First-principles data

Q: What does r²SCAN give for tetragonal TiMnPd<sub>14</sub> [P4/mmm]?
A: The formation enthalpy is -0.28 eV per atom.

Task: estimate the r²SCAN result for monoclinic Y<sub>4</sub>Ga<sub>2</sub>Si<sub>5</sub> [P2/m].
Answer: ratio of absorption cross-section to particle volume for a small sphere suspended in water at wavelengths of 400 to 700 nm 13 μm²/μm³ and ratio of absorption cross-section to particle volume for a small sphere suspended in water at wavelengths of 700 to 1350 nm 4.5 μm²/μm³